DFT results

When the yttrium scandium sulfide YSc2S3 [P-3m1, No. 164] is calculated with PET-OMat-S (machine-learned potential), the compression modulus is 96 GPa.